Computed values

We ran HSE06 on N on O's site next to Ta on Hf's site in HfO2 (Pca21) (in its lowest form at each charge) (remark: not checked against measurements) and found that its ΔV_rel (q = -1, E_F = E_V) is 1.4 Å³ and its ΔV_rel (q = -1, E_F = E_C) is 0.0 Å³.